Calculations on the reaction RuCp2* → Ru(cyclo[CCHCHCHCH])(Cp)* + H* on Al-terminated RuAl(100) precovered with 2.5 (Cp) per nm² (1.61 nm² cell) with r2SCAN+rVV10//rev-vdW-DF2 (remark: the same calculation in rev-vdW-DF2 missed its lab check on clean surfaces' barriers; the saddle has no imaginary mode on a rigid slab; the barrier may be too low, as DFT didn't follow the whole path; DFT didn't follow the whole path) yield an activation energy from the adsorbed reactant of 1.73 eV and a transition-state energy relative to the gas-phase reactant of 1.02 eV.

With r2SCAN on r2SCAN+rVV10 geometries, we obtain for a C atom (bonded to 3 H and N; one of 6 alike) of intact adsorbed Ga(NMe2)3 on amorphous InGaZnO4 with 6.9 OH per nm² (coverage 0.86 per nm²) (remark: one small patch, and a learned potential made the glass; the surface is metastable, as it has a lower form; a bond of the surface opens) an atoms-in-molecules (AIM) charge on C in the ground state of 0.39 e, a C Bader charge (core-hole state, incl. hole charge) of -0.75 e, a screening electrons gained by the adsorbate with the core hole (Bader count, which overstates charge transfer) of 0.13 and a range of initial-state C 1s core-level shifts among like atoms (max − min) of 0.82 eV.

With rev-vdW-DF2//PBE0-D3(BJ), we obtain for the gas-phase reaction CH2CHNCCH2 → CH2CN + CH2CH (remark: not checked against measurements) a molar reaction enthalpy at 298 K of 296.2 kJ mol⁻¹.

With r2SCAN meta-GGA, we obtain for the point defect Bi$_{\mathrm{Y}}$ in bixbyite Y$_2$O$_3$ (on the Y site with 6 O neighbours at a mean 2.28 Å, net spin 1 μB at charge -3 and 0 μB at charge -4) (remark: one charge is never the lowest (negative U); it has rearranged away from the named sites; the same atoms are lower as another defect; such energies were too low in their lab check) a vertical photoionisation energy for electron release from charge state -4 of 1.19 eV.

With r2SCAN meta-GGA, we obtain for Cr diffusion by exchange with a vacancy in Ti$_2$AlC [No. 194] (on Al's site, paired with a vacancy of Al) (remark: not checked against measurements) an E$_b$(solute–vacancy), with E$_b$ > 0 for attraction of 0.05 eV.

Calculations on a shorted capacitor of polar (Pca21) Hf0.5Zr0.5O2 (111) between Ru(0001) electrodes (6 cation planes thick, ordered alloy, hcp Ru strained to fit the film, abrupt single-domain model, polarization counted from cubic fluorite, with Al in place of the metal of the electrode's first plane at its top interface) with PBEsol on r2SCAN+rVV10 geometries (remark: not checked against measurements; such voltages were far off in lab checks, mostly with the wrong sign) yield a V$_{bi}$ at D = 0 (top electron barrier minus bottom) of -0.51 V.

With rev-vdW-DF2, we obtain for the band of the antisymmetric Hf-O stretch of O bonded to C and two Hf (mixed with the symmetric Hf-O stretch of OH bonded to two Hf; one mode per cell) at the reacting site after the step O-H* + Hf(OMe)4 → O-Hf(OMe)3* + MeOH on hydroxyl-terminated monoclinic HfO$_2$($\bar{1}$11) with 2.3 terminal and 2.3 bridged OH per nm² (1.3 nm² cell) (remark: not checked against measurements; the product may have lower forms; less sure, as it couples to atoms that were held) a surface-normal component of the infrared intensity per cell of 19 km/mol.

Calculations on CF2 adsorbed on 4H-SiC(000-1), with one H on each top C atom (coverage 1.02 per nm², intact) with ωB97M-V//r2SCAN+rVV10 (remark: not checked against measurements; at best metastable, as a reacted form is lower in r2SCAN+rVV10) yield an adsorption energy (negative if bound) of -0.14 eV.

With HSE06 hybrid DFT, we obtain for the Hf$_{\mathrm{La}}$–Hf$_{\mathrm{La}}$ pair in hexagonal La$_2$O$_3$ (charge +1, spin 1/2, about C1 symmetry, nucleus: Hf with 6 O at 2.10 to 2.15 Å, part of the defect, 3.96 Å from the atom with the most spin) (remark: this charge is never the stable one; the isotropic part lacks core polarization) a principal component of A(¹⁷⁷Hf) with the smallest absolute value of 17.2 MHz, a ¹⁷⁷Hf HFC principal value A$_{ii}$ (second largest in magnitude) of 17.4 MHz and a ¹⁷⁷Hf A-tensor eigenvalue of largest magnitude of 18.8 MHz.

Calculations on the reaction HCHO* → HCO* + H* on Ru(0001) precovered with 1.3 PhEt per nm² (1.59 nm² cell, PhEt: ethylbenzene) with harmonic transition-state theory on rev-vdW-DF2 (remark: this method missed its lab check on clean surfaces' barriers) yield a log10 k$_{fwd}$ (s⁻¹) at 200 °C of 11.7, a log10 k$_{fwd}$ (s⁻¹) at 300 °C of 12.0 and a log10 k$_{fwd}$ (s⁻¹) at 400 °C of 12.1.

With ωB97M-V//r2SCAN+rVV10, we obtain for the ligand transfer O* + SOF2 → O-SOF* + F*, which hands F to a top Mo atom (originally bonded to 6 O) on bare α-MoO3(010) (1.29 nm² cell) (remark: not checked against measurements; the slab may be too thin) a reactant adsorption energy before reaction (negative means binding) of -0.25 eV and a reaction energy relative to the separated reactants of 0.59 eV.

With optB88-vdW//rev-vdW-DF2, we obtain for H$_2$O* on Ni/Si-terminated NiSi(111) precovered with 13.0 O*/nm² (1.16 nm² cell) (remark: the same calculation in rev-vdW-DF2 missed its lab check on clean surfaces; the surface itself rearranges; the layer rearranges into a lower form than its reference; the layer has a lower arrangement that the search missed; may include a further rebuilding of the surface) an adsorption energy E$_{ads}$ (negative = bound) of -1.13 eV and an adsorption energy penalty vs. the clean surface (positive = weaker binding) of -0.57 eV.

Calculations on the Be$_{\mathrm{C}}$–As$_{\mathrm{C}}$ pair in diamond (C) (charge +1, atom: C with 3 C at 1.52 to 1.54 Å and 1 As at 1.84 Å, 1.8 Å from the defect) with PBEsol ΔSCF on r2SCAN geometries (remark: such values missed their lab check; one k-point can split like atoms by about 0.3 eV) yield a ΔBE(C 1s) vs. defect-free bulk of 0.30 eV.

With r2SCAN meta-GGA, we obtain for an O atom (bonded to 1 In and 2 Ga; 3.14 Å from the defect) at an O vacancy with one H 2.7 Å away (charge -1; as H on metal; the missing O was bonded to 2 In and 1 Ga; the metals nearest to the vacant site are In at 1.5 Å, Ga at 1.7 Å, In at 2.9 Å, Zn at 3.2 Å and In at 3.3 Å) in amorphous In-Ga-Zn-O (In:Ga:Zn = 3:1:1) (remark: not checked against measurements; a learned potential made the glass; metals trap two of the electrons, and in HSE06 such forms are almost never as stable as charge +1; includes a lasting rearrangement of the glass; without the cell's charged background, about 0.2 eV higher per unit of positive charge; with the core hole its sign may differ) an initial-state ΔBE(O 1s) vs. the O mean in the defect-free film of -0.02 eV and an initial-state contribution to the O 1s binding energy shift, referenced to the same atom with no defect present of -0.04 eV.

With GGA-PBEsol, we obtain for a 5-atom rhodium nucleus on the clean monoclinic ZrO$_2$($\bar{1}$11) surface (lowest form found, unreacted with the surface) (remark: the same calculation in r2SCAN+rVV10 missed its lab check) an energy per atom relative to the bulk metal of 2.03 eV, a binding energy per atom relative to free atoms (positive = bound) of 4.65 eV and a splitting energy into 3-atom + 2-atom adsorbed clusters of 2.55 eV.

With HSE06-D3(BJ)//r2SCAN+rVV10 with a ωB97M-V cluster correction, we obtain for the reaction N-SiH3* + N2H4 → N-SiH2(NHNH2)* + H2 (co-reactant's ligand exchange; following N-H* + SiH3(NiPr2) → N-SiH3* + HNiPr2; the grafted Si is bonded to one NH of the surface) on β-Si3N4(0001) with 6.0 NH2 and 6.0 NH per nm² (1.50 nm² cell) (remark: not checked against measurements) an E$_{ads}$ before reaction (negative = bound) of -0.42 eV, an E(separated products) − E(separated reactants) of -0.40 eV, an energy change on going from infinitely separated reactants to surface-bound products, before any desorb of -0.48 eV and a ΔE for desorption of the volatile product of 0.07 eV.

Calculations on Mo-doped cubic SrTiO$_3$ (Pm-3m) with 6.25% of the Ti sites substituted (1.0×10²¹ cm⁻³) (periodic array of neutral dopants, at the undoped r2SCAN lattice, site symmetry m-3m) with r2SCAN meta-GGA (remark: not checked against measurements; another form is close in energy, and other methods may prefer it) yield an average first-shell distance around molybdenum of 1.966 Å, a Mo off-center displacement of 0.00 Å, a total moment μ$_{tot}$ per dopant of 2 μB, an avg. NN bond length of the replaced host atom (undoped) of 1.953 Å, a mean lattice strain Δa/a on cell relaxation of 0.132 % and a dopant-induced linear strain normalized to dopant density of 1.26 Å3.

With transition-state theory on PBEsol with r2SCAN+rVV10's prefactor, we obtain for a single Nb adatom at an A step (with a square microfacet) of Re(0001) (remark: the same calculation in r2SCAN+rVV10 missed its lab check on barriers) a step-down hop rate per path at 25 °C of 0.0011 s⁻¹, a step-down hop rate per path at 100 °C of 1.3 s⁻¹, a step-down hop rate per path at 250 °C of 4400 s⁻¹ and a step-down hop rate per path at 400 °C of 400000 s⁻¹.

Calculations on the Ga$_{\mathrm{Si}}$–Au$_{\mathrm{Si}}$ pair in diamond cubic Si (charge -1, spin 1/2, about Cs symmetry, nucleus: Au with 3 Si at 2.36 to 2.39 Å and 1 Ga at 2.65 Å, part of the defect, 2.39 Å from the atom with the most spin) with r2SCAN on HSE06 geometries (remark: transition-metal guests' couplings missed their lab check; the orbital term is left out, and may be large) yield an isotropic part of the ¹⁹⁷Au hyperfine tensor of -39.8 MHz and a b(¹⁹⁷Au) (A$_∥$ = A$_{iso}$ + 2b) of 18.5 MHz.

With r2SCAN-D4/SMD//B3LYP-D4 with no outer waters, we obtain for the aqueous conversion of [Bi(H3SiO4)(OH)(H2O)5]⁺ (distorted pentagonal bipyramidal, singlet, ligand bound by 1 O, protonated at O ×3) to [Bi(H3SiO4)(OH)(H2O)3]⁺ (square pyramidal, singlet, ligand bound by 1 O, protonated at O ×3) (balanced by liquid water; ligand, in any protonation state: silicate) (remark: not checked against measurements) a standard Gibbs energy difference (products − reactants) at 25 °C of -13.9 kJ mol⁻¹.

With r2SCAN ΔSCF on r2SCAN+rVV10 geometries, we obtain for a Cl atom (bonded to Si; one of 4 alike) of intact adsorbed SiCl4 on AlN(10$\bar{1}$0) fully covered with Al-OH and N-H groups (one OH per top Al, one H per top N) (coverage 1.08 per nm²) (remark: not checked against measurements; the surface is metastable, as it has a lower form; at best metastable, as a reacted form is lower) a Cl 2p3/2 binding energy shift relative to Cl bonded to Si in gas-phase SiCl$_4$ of -3.56 eV, an initial-state term of ΔE$_B$(Cl 2p3/2) relative to Cl attached to Si in SiCl$_4$ gas of -2.40 eV and a final-state term of ΔBE(Cl 2p3/2) vs. gas-phase SiCl$_4$ (reference Cl bonded to Si) of -1.16 eV.

With RPBE on r2SCAN geometries, we obtain for interstitial Ca in Ta4N5 [I4/m] (remark: not checked against measurements) a dissolution energy of Ca, referenced to bulk Ca of 0.73 eV.

Calculations on the aqueous cleavage of the Cd-Se bond of Cd(OH)(H2O)2-SeH (a cluster model of CdSe) by OH⁻ (3 further explicit waters, etchant at 1 mol/L, hydrolysis) with PBE0-D3(BJ)/SMD//B3LYP-D4 (remark: this method missed its lab check; the change with temperature is unreliable; the metal has fewer neighbors than in many solids, so may react far more easily than its film; the metal may hold too few waters; ωB97M-V's barriers on metals are below measured ones) yield a log10 of the pseudo-first-order Eyring rate constant per bond in s⁻¹ at 80 °C and 1 mol/L etchant of 3.7.

With PBE0-D3(BJ) on r2SCAN+rVV10 geometries, we obtain for the reaction Si-O + NH3 → Si-NH2 + H-O of one molecule with one Si-O bond in non-crystalline HfSiO$_4$ (at one 1.62 Å bond picked as typical, with the attacked Si bonded to 4 O, and the leaving O to 2 Si at an angle of 133° to the bond) (remark: barely checked against measurements; a learned potential made the glass; other bonds change too; probably about 0.2 eV too low, to judge by coupled cluster on molecules; the search is unsure in glasses with a metal; a higher saddle may lie on the way; the search may have missed a lower form) a transition state energy E$_{TS}$ (referenced to the free gas and pristine glass) of 0.81 eV.

With detailed balance with unit sticking on r2SCAN+rVV10//rev-vdW-DF2, we obtain for CH2CCHCCH adsorbed on Al/Cu-terminated η2-CuAl(001) (axes b < c < a) (remark: the same calculation in rev-vdW-DF2 missed its lab check on binding energies) a log10 of the desorption rate constant in s⁻¹ at 200 °C of -12.4, a log10 of the desorption rate constant in s⁻¹ at 300 °C of -6.8 and a log10 of the desorption rate constant in s⁻¹ at 400 °C of -2.9.

With HSE06 hybrid DFT, we obtain for Sn on Ga's site with added F near the interface of amorphous Al2O3 on amorphous InGaZnO4 (2.5 Å into the amorphous InGaZnO4 from interface 1) (remark: one site in one model; includes a wider rearrangement of the stack; not checked against measurements) an E$_B$, positive when bound, relative to interstitial F 6.3 Å deep in amorphous InGaZnO$_4$, E$_F$ = E$_{VBM}$ of amorphous InGaZnO$_4$ of 0.65 eV and a fluorine binding energy with respect to interstitial F 6.3 Å into amorphous InGaZnO$_4$ (positive = bound), Fermi level in the middle of the amorphous InGaZnO$_4$ band gap of 0.65 eV.

Calculations on the reaction Si-O + H2S → Si-SH + H-O of one molecule with one Si-O bond in non-crystalline La$_2$Si$_2$O$_7$ (at one 1.66 Å bond picked as typical, with the attacked Si bonded to 4 O, and the leaving O to 2 Si at an angle of 118° to the bond, with the molecule beside it, before it reacts) with r2SCAN+rVV10 (remark: a learned potential made the glass; other bonds change too) yield a leaving-group distance d(Si–O_lg) at the attacked Si of 1.64 Å, a r(Si_attacked–S_molecule) of 3.30 Å, a distance between the S of the molecule and the transferred H of 1.35 Å and a distance between the leaving-group oxygen and the transferring hydrogen of 3.41 Å.

Calculations on a Ga atom (with a share of the trapped electrons; neighbours O at 1.86, 1.88 and 2.03 Å; nearest metal Ga at 2.55 Å; 1.73 Å from the defect) at an O vacancy holding one H (charge -1; as H on metal; the missing O was bonded to 3 Ga; nearest metals Ga at 1.6 Å, Ga at 1.7 Å, Ga at 2.2 Å, Zn at 3.3 Å and Ga at 3.5 Å) in amorphous Ga-Zn-O with Ga:Zn = 2:1 with LAK ΔSCF on r2SCAN geometries (remark: not checked against measurements; a learned potential made the glass; metals trap two of the electrons; without the cell's charged background, about 0.2 eV higher per unit of positive charge) yield a ΔBE(Ga 2p) relative to the Ga mean in the defect-free film of -0.46 eV.

With PBEsol on rescaled r2SCAN geometries, we obtain for a free-standing [110] nanowire (d = 2.15 nm) of Ir [No. 225] (69 atoms per repeat, 300 K, current along the wire) (remark: not checked against measurements) a ballistic conductance G$_b$ of 69.6 G₀, a conductance per unit cross-section in the ballistic limit of 1.50 ×10¹⁵ S/m², a ballistic conductance per unit area normalised by its bulk value of 0.736 and a conductivity relative to bulk at the same constant relaxation time of 0.465.

Calculations on the V$_{\mathrm{O}}$–N$_{\mathrm{O}}$ pair in rhombohedral perovskite LaAlO$_3$ (in its lowest form at each charge) with DD-r2SCAN (remark: rough, as the host's stress is far from linear; not checked against measurements) yield a relaxation volume in charge state +1 with the Fermi level at the valence band maximum of 1.5 Å3, a relaxation volume at charge +1, Fermi level at the bottom of the conduction band of 0.1 Å3, a change in formation energy per unit tensile biaxial strain in the (001) plane for charge state +1 with the Fermi level at the valence band maximum of 4 meV/%, a lowest slope of formation energy vs. tensile strain among defect orientations, uniaxial stress along [100], charge +1, Fermi level at the valence band maximum of -64 meV/% and a max ∂E$_{form}$/∂ε for [100] uniaxial stress, tension positive, maximum taken over orientations, charge state q = +1, ε$_F$ = VBM of 43 meV/%.

With rev-vdW-DF2, we obtain for SiFCH3* dissociation into SiCH3* and F* on the Si-terminated C49-TiSi2(021) surface (a < c < b) (remark: not checked against measurements) an energy of reaction with all species adsorbed separately of -0.23 eV.

With HSE06 hybrid DFT, we obtain for the point defect Cr$_{\mathrm{Zr}}$ in zircon-type ZrSiO$_4$ (remark: this method missed its lab check) a highest stable charge state of 1 e and a lower limit of the stable charge states of -2 e.